Calculated properties

PET-OMat-S (machine-learned potential) gives NbWCo3 (space group Cc) (remark: without LO-TO splitting) a highest-frequency Γ mode without LO–TO splitting of 308 cm⁻¹.
MACE-MPA-0 (machine-learned potential) gives NiCo<sub>5</sub>Ru<sub>4</sub> (space group P-6m2) (remark: without LO-TO splitting) a highest-frequency Γ mode without LO–TO splitting of 262 cm⁻¹.
DFT (PBEsol) gives Al3S4 (space group C2/m) (remark: without LO-TO splitting) a highest-frequency Γ mode without LO–TO splitting of 453 cm⁻¹.
SevenNet-l3i5 (machine-learned potential) predicts that ZnTiLa<sub>2</sub>Sb<sub>2</sub>O<sub>2</sub> (space group P-4m2) (remark: without LO-TO splitting) has a highest-frequency Γ mode without LO–TO splitting of 375 cm⁻¹.
MACE-MPA-0 (machine-learned potential) gives CdZnCo<sub>2</sub>La<sub>2</sub> (space group P-3m1) (remark: without LO-TO splitting) a highest-frequency Γ mode without LO–TO splitting of 213 cm⁻¹.
DFT (r2SCAN) gives FePb2TaO6 (space group I4/m) (remark: not the ground state; without LO-TO splitting) a highest-frequency Γ mode without LO–TO splitting of 810 cm⁻¹.
DFT (r2SCAN) predicts that C<sub>4</sub>H<sub>10</sub>Cl<sub>2</sub>N<sub>6</sub>O<sub>4</sub>Zn (space group P2<sub>1</sub>/c) (at 2 GPa) (remark: without LO-TO splitting) has a highest-frequency Γ mode without LO–TO splitting of 3558 cm⁻¹.
MACE-MPA-0 (machine-learned potential) predicts that Cs₂TaOI₅ (space group I4mm) (remark: without LO-TO splitting) has a highest-frequency Γ mode without LO–TO splitting of 954 cm⁻¹.
PET-MAD-S 1.6 (machine-learned potential) gives L12-ordered Cu<sub>3</sub>Ag (remark: without LO-TO splitting) a highest-frequency Γ mode without LO–TO splitting of 218 cm⁻¹.
DFT (r2SCAN) predicts that InNi<sub>2</sub>U (space group Fm-3m) ((001) biaxial strain, ε = +1.2%) (remark: without LO-TO splitting) has a highest-frequency Γ mode without LO–TO splitting of 161 cm⁻¹.
SevenNet-l3i5 (machine-learned potential) predicts that WMg<sub>2</sub>N<sub>3</sub> (space group C2/c) (remark: without LO-TO splitting) has a highest-frequency Γ mode without LO–TO splitting of 683 cm⁻¹.
MACE-MPA-0 (machine-learned potential) predicts that CuPt<sub>5</sub> (space group P-62m) (remark: without LO-TO splitting) has a highest-frequency Γ mode without LO–TO splitting of 165 cm⁻¹.
SevenNet-0 (machine-learned potential) gives n = 3 Ruddlesden-Popper Pb<sub>3</sub>Ba<sub>4</sub>O<sub>10</sub> (remark: without LO-TO splitting) a highest-frequency Γ mode without LO–TO splitting of 499 cm⁻¹.
BEEF-vdW predicts that UAl2 (space group Fd-3m) (remark: doubtful; without LO-TO splitting) has a highest-frequency Γ mode without LO–TO splitting of 420 cm⁻¹.
PET-OMat-S (machine-learned potential) gives AlZnAg<sub>2</sub>Sc<sub>4</sub> (space group R-3m) (remark: without LO-TO splitting) a highest-frequency Γ mode without LO–TO splitting of 268 cm⁻¹.
DFT (PBEsol) predicts that In<sub>2</sub>Sr<sub>6</sub>O (space group Fm-3m) (remark: without LO-TO splitting) has a highest-frequency Γ mode without LO–TO splitting of 257 cm⁻¹.